We ran r2SCAN+U (on a learned potential's structures, which DFT didn't relax again where its forces were small, with any size correction from that potential's own relaxations) on Ce6Cu2ZrO16 (Fddd) (ion: O, by: vacancy, directions: 3) (remark: here with no correction for the supercell's size) and found that its migration barrier for O by vacancies in all three directions is 0.41 eV.

We ran r2SCAN+rVV10 on AgIn6Li2Se12Tl3 (Cm, #8) and found that its shear modulus is 11 GPa and its Young's modulus is 31 GPa.

When LaSbTe (P4/nmm, #129) is calculated with r2SCAN+D4, the density is 6.89 g/cm³, the energy above competing phases is 7 meV/atom and the states at Fermi level is 0.22 per eV per atom.

We ran PBEsol on IrPt3Si2 (P-4m2, #115) and found that its bulk modulus is 247 GPa.

When CsHf4Si6Te2 (Cmmm, #65) is calculated with r2SCAN+rVV10, the energy of formation is -0.74 eV/atom.

When Ge2Rh3Zr (P63/mmc, #194) is calculated with r²SCAN, the bulk modulus is 202 GPa.

When Cl2NTa (C2/m, #12) is calculated with the study of doping limits (r2SCAN+rVV10, against HSE06's band edges), the p-type doping limit above the valence-band top is 1.64 eV and the n-type doping limit below the conduction-band bottom is -0.13 eV.

When Ag8IIn7MnSe3Te12 (P1, #1) is calculated with r2SCAN+rVV10, the volume is 32.2 Å³/atom.